Simulation summary

[LAK] Ag2GeSiS4 in No. 31 (remark: doubtful: it includes the strain energy of another functional's geometry): E_form = -0.5 eV/atom
[r2SCAN] zirconium aluminum carbide (Zr2AlC) in No. 166: volume = 17 Å^3/atom